[r2SCAN] ordered Zr₀.₅Ti₀.₅N [#123]: mean linear thermal expansion (100 K) = 3.9 ppm/K, mean linear thermal expansion (200 K) = 6.9 ppm/K, mean linear thermal expansion (300 K) = 8.3 ppm/K, mean linear thermal expansion (400 K) = 9.0 ppm/K, mean linear thermal expansion (500 K) = 9.4 ppm/K, mean linear thermal expansion (700 K) = 9.8 ppm/K
[r2SCAN] MnCs₃H₅ [#140]: rms displacement at 298 K (Cs, c) = 0.182 Å, rms displacement at 298 K (Cs, perpendicular to c) = 0.183 Å, rms displacement at 298 K (Mn, c) = 0.143 Å, rms displacement at 298 K (Mn, perpendicular to c) = 0.164 Å, rms displacement at 298 K (H, c) = 0.244 Å, rms displacement at 298 K (H, perpendicular to c) = 0.249 Å